Computed values

## PbSnRh6 [Cm]
PET-OMAD-S (machine-learned potential) results
ΔEf: -0.12 eV atom⁻¹

## Cr [Im-3m], biaxially strained by -1% in the (001) plane
OFR2 results
reflectance at 589 nm: 63.90 %
refractive index at 589 nm: 4.950
imaginary refractive index (589 nm): 4.410
refractive index at 193 nm: 0.568
imaginary refractive index (193 nm): 2.389
expt.: unstrained Cr (Im-3m): refractive index 3.1348 (at 633 nm)

## GaPt6Sc [P4/mmm]
GGA-PBEsol results
ΔEf: -0.77 eV atom⁻¹

## ZnNiO2 [R3m], spins up-down-up-down
WC results
DOS within ~0.4 eV of EF: 0.712 states/eV per atom
highest spin moment of any atom: 1.288 μB
relative energy E_rel (ferromagnetic start = 0): 111.2 meV per Ni atom